Simulation summary

crystal; system; theory; remark; QCC C_Q for Zn-67 [MHz]
amorphous InGaZnO₄ (a-InGaZnO₄); "Zn atom (bonded to 4 O; to 5 O without the defect; 2.59 Å from the defect) at an O vacancy (charge +2; the missing O was bonded to 2 In and 2 Zn; nearest metals Zn at 2.0 Å, In at 2.2 Å, In at 2.5 Å, Zn at 2.6 Å and Ga at 3.1 Å)"; HSE06 on r2SCAN geometries; "such values missed their lab check; a learned potential made the glass; includes a lasting rearrangement of the glass"; -15.8